- Cr₃MoFe₂ (Amm2): r²SCAN (remark: doubtful: the cell and its end members may not have kept one structure) mixing enthalpy with respect to Fmmm Cr₂Fe and Fmmm Mo₂Fe -80.11 meV/atom